{"compound": "NaCl-type thorium monocarbide", "system": "(001)-oriented surface, 7.9 Å thin film", "method": "rev-vdW-DF2", "remark": "doubtful: it includes the strain energy of another functional's geometry", "surface energy per unit area [J/m^2]": 1.2}
{"compound": "hexagonal magnesium vanadium gallium carbide (MgV4GaC2)", "space_group": "#187", "system": "(11-20)-oriented surface, 4.4 Å thin film", "method": "r2SCAN+D3(BJ)-ATM", "surface energy per unit area [J/m^2]": 2.7}
{"compound": "Ti4Co5Cu", "space_group": "P4/mmm", "system": "(110) surface, 8.4 Å film", "method": "PET-OMat-S (machine-learned potential)", "surface energy per unit area [J/m^2]": 1.8}
{"compound": "hcp titanium", "system": "(10-11)-oriented surface, 6.6 Å thin film", "observed": "Ti (P63/mmc): mean surface energy 1.7 J/m²", "method": "SevenNet-l3i5 (machine-learned potential)", "surface energy per unit area [J/m^2]": 1.2}
{"compound": "orthorhombic ordered In0.5Ga0.5S0.5Se0.5", "space_group": "#31", "system": "(110)-oriented surface, 11.8 Å thin film", "method": "HSEsol", "remark": "doubtful: it includes the strain energy of another functional's geometry", "surface energy per unit area [J/m^2]": 0.3}
{"compound": "tetragonal barium iridium oxide (Ba2IrO4)", "space_group": "#139", "system": "(100)-oriented surface, 8.0 Å thin film", "method": "LDA", "remark": "doubtful: it includes the strain energy of another functional's geometry", "surface energy per unit area [J/m^2]": 1.3}
{"compound": "tetragonal scandium cobalt antimonide (ScCo4Sb2)", "space_group": "#136", "system": "(100)-oriented surface, 7.3 Å thin film", "method": "HSE06", "remark": "doubtful: it includes the strain energy of another functional's geometry", "surface energy per unit area [J/m^2]": 0.9}
{"compound": "monoclinic ordered Sn0.4Ge0.6S0.4Se0.6", "space_group": "#8", "system": "(010)-oriented surface, 5.9 Å thin film", "method": "PBEsol", "surface energy per unit area [J/m^2]": 0.4}
{"compound": "monoclinic ordered K0.5Na0.5TlO", "space_group": "#8", "system": "(010)-oriented surface, 3.5 Å thin film", "method": "SOGGA", "remark": "doubtful: it includes the strain energy of another functional's geometry", "surface energy per unit area [J/m^2]": 0.3}
{"compound": "Ru2Co3Ni2", "space_group": "Cm", "system": "(010) surface, 7.1 Å film", "method": "MACE-MPA-0 (machine-learned potential)", "surface energy per unit area [J/m^2]": 2.5}
{"compound": "tetragonal Nb-Au-Zn compound NbAu2Zn3", "space_group": "#123", "system": "(110)-oriented surface, 8.1 Å thin film", "method": "HISS", "remark": "doubtful: it includes the strain energy of another functional's geometry", "surface energy per unit area [J/m^2]": 1.4}
{"compound": "Ga3Al2P4Sb", "space_group": "R3m", "system": "(11-20) surface, 7.9 Å film", "method": "HISS", "remark": "doubtful: it includes the strain energy of another functional's geometry", "surface energy per unit area [J/m^2]": 0.8}
{"compound": "hexagonal Mn-Ni compound Mn3Ni", "space_group": "#194", "system": "(0001)-oriented surface, 3.9 Å thin film", "method": "r2SCAN", "surface energy per unit area [J/m^2]": 3.0}
{"compound": "tetragonal lanthanum nickel germanide (LaNiGe)", "space_group": "#129", "system": "(100)-oriented surface, 8.4 Å thin film", "method": "BLYP", "remark": "doubtful: it includes the strain energy of another functional's geometry", "surface energy per unit area [J/m^2]": 0.7}
{"compound": "trigonal ordered In0.5Ga1.5NAs", "space_group": "#156", "system": "(11-20)-oriented surface, 7.2 Å thin film", "method": "HSE03", "remark": "doubtful: it includes the strain energy of another functional's geometry", "surface energy per unit area [J/m^2]": -0.2}
{"compound": "orthorhombic IST", "space_group": "#71", "system": "(100)-oriented surface, 4.3 Å thin film", "method": "HSE06", "remark": "doubtful: it includes the strain energy of another functional's geometry", "surface energy per unit area [J/m^2]": 0.3}
{"compound": "trigonal magnesium beryllium selenide (MgBeSe2)", "space_group": "#156", "system": "(11-20)-oriented surface, 9.7 Å thin film", "method": "SevenNet-l3i5 (machine-learned potential)", "surface energy per unit area [J/m^2]": 0.3}
{"compound": "Rh4Zn3Sb", "space_group": "I4/mmm", "system": "(100) surface, 8.6 Å film", "method": "HSE06", "remark": "doubtful: it includes the strain energy of another functional's geometry", "surface energy per unit area [J/m^2]": 1.6}
{"compound": "tetragonal Co-Pt-Cu compound CoPtCu", "space_group": "#99", "system": "(110)-oriented surface, 5.7 Å thin film", "method": "PBEsol", "surface energy per unit area [J/m^2]": 2.3}
{"compound": "rhombohedral hafnium telluride (Hf2Te3)", "space_group": "#148", "system": "(11-20)-oriented surface, 10.3 Å thin film", "method": "PET-OMAD-S (machine-learned potential)", "surface energy per unit area [J/m^2]": 0.6}
{"compound": "orthorhombic Ba-Ir-In compound BaIr2In5", "space_group": "#71", "system": "(010)-oriented surface, 11.8 Å thin film", "method": "PET-MAD-S 1.6 (machine-learned potential)", "surface energy per unit area [J/m^2]": 0.9}
{"compound": "tetragonal La2Fe2O3S2", "space_group": "#139", "system": "(100)-oriented surface, 5.9 Å thin film", "method": "PBEsol", "surface energy per unit area [J/m^2]": 1.0}
{"compound": "Mg3SSe2", "space_group": "Immm", "system": "(001) surface, 11.4 Å film", "method": "r2SCAN+D4", "surface energy per unit area [J/m^2]": 0.9}
{"compound": "simple cubic polonium", "system": "(110)-oriented surface, 11.7 Å thin film", "method": "PBEsol", "surface energy per unit area [J/m^2]": 0.4}
{"compound": "cubic Mo-Cr compound MoCr", "space_group": "#227", "system": "(311)-oriented surface, 7.2 Å thin film", "method": "PBEsol", "surface energy per unit area [J/m^2]": 3.6}
{"compound": "cubic gold nickel antimonide (AuNiSb)", "space_group": "#216", "system": "(110)-oriented surface, 8.5 Å thin film", "method": "r2SCAN", "surface energy per unit area [J/m^2]": 0.9}
{"compound": "orthorhombic calcium lanthanum silicide (CaLaSi2)", "space_group": "#63", "system": "(001)-oriented surface, 13.1 Å thin film", "method": "GAM", "remark": "doubtful: it includes the strain energy of another functional's geometry", "surface energy per unit area [J/m^2]": 0.9}
{"compound": "tetragonal niobium tungsten silicide (Nb2WSi2)", "space_group": "#127", "system": "(100)-oriented surface, 6.6 Å thin film", "method": "PBEsol", "surface energy per unit area [J/m^2]": 2.6}
{"compound": "tetragonal Co-Pd compound CoPd3", "space_group": "#139", "system": "(100)-oriented surface, 3.8 Å thin film", "method": "PBEsol+SOC", "surface energy per unit area [J/m^2]": 1.9}
{"compound": "trigonal gallium aluminum phosphide (GaAl2P3)", "space_group": "#157", "system": "(10-10)-oriented surface, 5.8 Å thin film", "method": "PBEsol", "surface energy per unit area [J/m^2]": 0.9}
{"compound": "Ga2V2O7", "space_group": "C2/m", "system": "(110) surface, 9.7 Å film", "method": "HISS", "remark": "doubtful: it includes the strain energy of another functional's geometry", "surface energy per unit area [J/m^2]": 0.3}
{"compound": "BaPt2InSn", "space_group": "P21/m", "system": "(010) surface, 9.3 Å film", "method": "SCAN+rVV10", "remark": "doubtful: it includes the strain energy of another functional's geometry", "surface energy per unit area [J/m^2]": 1.0}